* Al1 In5 N1 P5 in P1, O atom occupying a N lattice site (O(N)), 1 of 4 replaced: PBEsol+D3 (remark: doubtful: it includes the strain energy of another functional's geometry) substitution energy -2.07 eV
* Cd3 I3 P1 in Pm, As atom occupying a P lattice site (As(P)), 1 of 4 replaced: PBEsol+D3(BJ) (remark: doubtful: it includes the strain energy of another functional's geometry) substitution energy 0.08 eV
* P1 Rh1 Ta1 in Pnma, S atom occupying a P lattice site (S(P)), 1 of 8 replaced: GGA-PBEsol substitution energy 1.32 eV
* Fe8 Ga1 Sc3 in Cm, Os atom occupying a Fe lattice site (Os(Fe)) (site 1 of 4), 1 of 24 replaced: PET-OMat-S (machine-learned potential) substitution energy 0.04 eV
* Al1 La2 Pt4 Si3 in C222, In atom occupying a Si lattice site (In(Si)) (4-fold site), 1 of 9 replaced: r2SCAN meta-GGA substitution energy 0.64 eV
* La1 Rh6 Se8 in R3̄, B atom occupying a Se lattice site (B(Se)) (3-fold site), 1 of 16 replaced: GGA-PBEsol substitution energy 2.02 eV
* Ca1 In5 Zn1 in P4/mmm, Pb atom occupying an In lattice site (Pb(In)) (12-fold site), 1 of 20 replaced: HSE06 hybrid DFT substitution energy 0.00 eV
* O9 Te4 in R3̄, Se atom occupying an O lattice site (Se(O)) (site 2 of 3), 1 of 18 replaced: r²SCAN+D3(BJ) substitution energy 3.33 eV
* La4 Mn1 O1 Se6 in P6₃mc, S atom occupying a Se lattice site (S(Se)) (5-fold site), 1 of 12 replaced: HSE06 hybrid DFT (remark: doubtful: it includes the strain energy of another functional's geometry) substitution energy -0.14 eV
* Mg1 Pd14 Sb1 in P4/mmm, In atom occupying a Pd lattice site (In(Pd)) (site 1 of 5), 1 of 28 replaced: BLYP (remark: doubtful: it includes the strain energy of another functional's geometry) substitution energy -1.46 eV
* Bi2 Cs3 K2 Rb1 in P3m1, Na atom occupying a Rb lattice site (Na(Rb)), 1 of 4 replaced: r²SCAN+SOC (remark: doubtful: it includes the strain energy of another functional's geometry) substitution energy 0.35 eV
* scheelite-type LuVO4 in I41/a, Ti substituting for Lu, 1 in 4: GGA-PBEsol substitution energy 3.00 eV
* cubic double perovskite Sr₂AlNbO₆, Cr atom occupying an Al lattice site (Cr(Al)), 1 of 4 replaced: r²SCAN+rVV10 substitution energy 2.19 eV
* Ni2GaSi in P4/mmm, Co substituting for Ni, 1 in 16: r2SCAN meta-GGA substitution energy 0.16 eV
* Ni3 Pt1 Si5 in P3m1, Co atom occupying a Ni lattice site (Co(Ni)) (next to 1 Pt and 7 Si), 1 of 12 replaced: GGA-PBEsol substitution energy -0.20 eV
* Ga1 Ni1 Pt2 in P4/mmm, Sn atom occupying a Ga lattice site (Sn(Ga)), 1 of 8 replaced: optB86b-vdW (remark: doubtful: it includes the strain energy of another functional's geometry) substitution energy 0.37 eV
* La9Al3N2 in P-3m1, Ga substituting for Al (site 2 of 2), 1 in 6: GGA-PBEsol substitution energy -0.33 eV
* Ag1 Nb6 Pt1 in Pm3̄, Cu atom occupying a Pt lattice site (Cu(Pt)), 1 of 4 replaced: r2SCAN meta-GGA substitution energy 2.17 eV
* C5 Mo4 Si1 W2 in P3m1, Sb atom occupying a Si lattice site (Sb(Si)), 1 of 4 replaced: GGA-PBEsol substitution energy 2.49 eV
* Y2PdAu3Al4 in P-4m2, Pt substituting for Pd, 1 in 4: HSE06 hybrid DFT (remark: doubtful: it includes the strain energy of another functional's geometry) substitution energy -0.40 eV
* MgYGe in I4/mmm, Sn substituting for Ge, 1 in 10: r²SCAN+SOC (remark: doubtful: it includes the strain energy of another functional's geometry) substitution energy 0.38 eV
* Ag5 Mg1 Y2 in I4/mmm, La atom occupying an Y lattice site (La(Y)), 1 of 8 replaced: DFT-LDA (remark: doubtful: it includes the strain energy of another functional's geometry) substitution energy 0.54 eV
* KGaSb4 in Pnma, Si substituting for Ga, 1 in 8: SOGGA (remark: doubtful: it includes the strain energy of another functional's geometry) substitution energy 0.50 eV
* Co2ZrSi2 in I4/mmm, Zn substituting for Zr, 1 in 5: r²SCAN+rVV10 substitution energy 4.05 eV
* Cu2 Hf1 P2 in P3̄m1, Ta atom occupying a Hf lattice site (Ta(Hf)), 1 of 6 replaced: r²SCAN+D3(BJ) substitution energy 2.13 eV
* Co3 Pd1 in P4/mmm, Au atom occupying a Pd lattice site (Au(Pd)), 1 of 8 replaced: r2SCAN meta-GGA (remark: doubtful: it includes the strain energy of another functional's geometry) substitution energy 0.40 eV
* Ge1 O8 Ti1 Zr2 in I4̄, Sb atom occupying a Ge lattice site (Sb(Ge)), 1 of 4 replaced: GGA-PBEsol substitution energy 2.94 eV
* O8 Si1 Ti3 in P2/m, Bi atom occupying a Si lattice site (Bi(Si)), 1 of 4 replaced: r²SCAN+D3(BJ)-ATM substitution energy 6.18 eV
* Cu1 Sc6 Te2 in P6̄2m, I atom occupying a Te lattice site (I(Te)), 1 of 6 replaced: r2SCAN meta-GGA substitution energy 1.30 eV
* Bi2 O6 Sr1 Zr1 in R3, Ge atom occupying a Bi lattice site (Ge(Bi)) (site 2 of 2), 1 of 8 replaced: GGA-PBEsol substitution energy 0.92 eV
* pyrite PtN₂, Hf atom occupying a Pt lattice site (Hf(Pt)), 1 of 8 replaced: WC (remark: doubtful: it includes the strain energy of another functional's geometry) substitution energy -2.11 eV
* Ge1 S1 Se3 Sn1 in P1̄, Te atom occupying a Se lattice site (Te(Se)) (site 1 of 3), 1 of 12 replaced: r²SCAN+D3(BJ) substitution energy 0.51 eV